{"formula": "DyNb2Ga4", "sg": "I4/mmm", "xc": "r²SCAN", "cell volume per atom [A^3/atom]": 17.9}